Computed values

With optB88-vdW, we obtain for NdN (space group Fm-3m) a formation energy of -1.59 eV per atom. Measurements on it find a formation enthalpy of -327 kJ/mol (rock salt).